Simulation summary

formula, case, functional, remark, std dev of initial-state ΔBE(Zn 1s) over atomic sites [eV], lowest Zn 1s core-electron binding energy (CEBE) shift from the site average in the initial-state picture [eV], most positive initial-state Zn 1s chemical shift from the average binding energy of these zinc atoms [eV]
low-density amorphous InGaZnO4 (5.53 g/cm³), "24 Zn atoms, defect-free, melt-quenched sample 8", DFT (r2SCAN), not checked against measurements; a learned potential made the glass, 0.31, -0.62, 0.52